CaSc2Te4(110) slab (P2/m, monoclinic); r2SCAN+rVV10; surface energy per unit area: 0.58 J/m²